First-principles data

1. CaHgI2 in R-3m, rhombohedral, under biaxial strain of +1.5% in the (11-20) plane: r2SCAN energy relative to the unstrained cell 0.975 meV/atom, mean in-plane stress, positive in tension 0.235 GPa
2. CsRb2KS2 in P-4m2, tetragonal, +1.2% strain applied along the [100] axis: PET-OMat-S+D3(BJ) (machine-learned potential) energy relative to the unstrained cell 0.324 meV/atom, uniaxial stress, positive in tension 0.214 GPa